Calculated properties

Within DFT-r2SCAN, an extra Li atom in amorphous SiO2 of ordinary density, built by bond switching (charge +1, mean over cells) (remark: the glass is a bond-switching model) is found to have a Q_Bader(Li) at the saddle point of the migration path of 0.94 e, a total magnetic moment at the transition state of migration of 0 μ_B, a d_min(Li–X), X = any atom, migration saddle point of 1.98 Å and a strain energy of the glass at the transition state of migration of 0.51 eV.

one Li atom on a substrate-free 1T-PtSe2 single layer with an isolated Se vacancy in the upper atomic plane of Se (adsorbed from below) was studied in r2SCAN+rVV10, where its net Bader charge of Li equals 0.90 e, its atomic moment of lithium by Hirshfeld analysis equals 0.01 μ_B, its M_tot equals 1 μ_B, its shortest lithium–selenium distance equals 2.54 Å and its shortest lithium–platinum distance equals 2.63 Å.